r2SCAN+rVV10 predicts that CoSn (0001) (P6/mmm) on ZnTiO₃ (0001) (R3̄) has a shortest distance across the interface of 2.40 angstrom and an interfacial dipole shift of -0.07 eV.
r2SCAN+rVV10 predicts that the GaAs (110) (F4̄3m)/Ga₂AsP (100) (P4̄m2) [zincblende (110)] heterojunction (remark: not checked against measurements) has a VBO (film − the substrate) of 0.19 eV and a CBO (film − the substrate) of -0.27 eV.
r2SCAN+rVV10 gives Pm-3m Sc3InN(110) on Cmcm YBO3(100) (remark: this method failed a lab check: work of separation) a work of separation of 2.30 J/m².
r2SCAN+rVV10 predicts that monolayer MoTe2 on Zn(10-10) has a change in vacuum level upon adsorption of the 2D material of -0.026 eV.
r2SCAN+rVV10 with HSE06 band edges predicts that Ta (110) (Im3̄m) on SiGe (110) (F4̄3m) (remark: this method failed a lab check: a barrier's change between two metals on one substrate) has an n-type barrier height of 0.66 eV and a p-type barrier height of 0.35 eV.
r2SCAN+rVV10 gives HfSi (210) (Pnma) on LiTl (100) (Pm3̄m) a work of separation of 1.41 J/m², a shortest distance across the interface of 2.65 angstrom and a junction contact potential of 0.35 eV.
r2SCAN+rVV10 with HSE06 band edges predicts that Pt₂Si₃ (101̄0) (P6₃/mmc) on Sb₂Se₃ (100) (Pnma) (remark: this method failed a lab check: a barrier's change between two metals on one substrate) has an n-type barrier height of 0.43 eV and a p-type barrier height of 0.91 eV.
r2SCAN+rVV10 with HSE06 band edges predicts that an Ag (100) contact to single-layer WSSe (S side down) (remark: this method failed a lab check: a barrier's change between two contacts, against spectra) has an n-type barrier height of 0.398 eV and a p-type barrier height of 1.532 eV.